Calculated properties

Compound, Symmetry, System, Method, Result
PbSi₃C₂Ge₂, Pm, -, PET-OMat-S (machine-learned potential), wavenumber of the lowest-lying optical phonon at the Brillouin zone centre (negative if imaginary) 32.39 cm⁻¹
TaNbO₅, Pmc2₁, +3% (010) biaxial strain, PBE, strain energy 4.232 meV atom⁻¹; mean biaxial stress (tension positive) 1.378 GPa
ZrNb₄C₂N₃, R3m, -, SCAN, DOS within ~0.2 eV of E_F 0.385 states/eV per atom
In5P2As3, Imm2, +2% biaxial strain in the (010) plane, GFN1-xTB (tight binding), wavenumber of the lowest-lying optical phonon at the Brillouin zone centre (negative if imaginary) 24.87 cm⁻¹